Compound, Symmetry, Case, Functional, Result
cubic Y4Sb2Se3, P-43m, -, PET-OMat-S+D3(BJ) (machine-learned potential), volume 35 Å3/atom
orthorhombic TaTi, Cmmm, "-2.4% uniaxial strain along [100], other dimensions held", DFT-PBEsol, "N(E_F) 1.635 states/eV per atom; mean Fermi speed 3.862 10⁵ m/s; energy difference ΔE with respect to the unstrained lattice 6.195 meV/atom; uniaxial stress (+ tensile, − compressive) -5.226 GPa"